Calculated properties

According to the study of a defect (r2SCAN+rVV10, against HSE06's band edges), interstitial Ge in SnGeTe2 [Pm] has a defect formation enthalpy at mid-gap E_F under the growth conditions most favourable to the defect of 1.80 eV and a formation energy of the interstitial with the Fermi level at midgap, referenced to the pure element of 1.80 eV. At the r2SCAN+rVV10 level, orthorhombic scandium copper silicide Sc₃CuSi₂ [Pnma] shows an atomic volume of 18.2 Å^3/atom. At the the study of a defect (r2SCAN+rVV10, against HSE06's band edges) level, Ge substituting for Sb (Ge_{Sb}) in monoclinic Cd₂Sn₂SbAs₃ [C2] shows a defect formation enthalpy at mid-gap E_F under the growth conditions most favourable to the defect of 0.83 eV and a defect formation energy at mid-gap on the lowest-energy site under the most favorable growth conditions of 0.83 eV. At the r2SCAN level, tetragonal calcium ruthenium silicide CaRuSi [P4/nmm] shows an atomic volume of 20.0 Å^3/atom. According to r2SCAN, rhombohedral Ta₆C₃N [R3] has a calculated E_g of 0.00 eV. According to r2SCAN, tetragonal lithium strontium nickel nitride LiSr₂NiN₂ [P4₂/mnm] has a K_0 of 70 GPa. At the r2SCAN level, tetragonal Nb-W compound Nb₅W₄ [I4/mmm] shows an elongation ratio of the Wulff shape of 1.03, a Wulff shape flatness of 1, an average surface energy γ_avg of the Wulff particle of 2.84 J/m^2, an E_f of a 5 nm nanoparticle of 0.341 eV per atom and a Wadell sphericity of the Wulff polyhedron of 0.95. At the HSE06 level, HgBeS2 [I-42d] shows a calculated E_g^dir of 2.49 eV. At the r2SCAN+rVV10 level, trigonal nickel tin selenide Ni₂SnSe₃ [P-3m1] (remark: the magnetic order is undecided) shows a total magnetic moment per atom of 0.00 μB/atom. According to r2SCAN, orthorhombic terbium copper sulfide Tb₄CuS₃ [Cmmm] has an E_form of -1.77 eV per atom. According to r2SCAN+U+rVV10, the (10-13) surface of trigonal 1:1 nickel phyllosilicate (Ni₃Si₂O₅(OH)₄) [P31m] has a surface energy of 0.89 J/m^2. At the r2SCAN level, orthorhombic strontium ruthenium oxide Sr₄Ru₃O₁₀ [Cmce] (remark: the magnetic order is undecided) shows a total magnetic moment per atom of 0.35 μB/atom.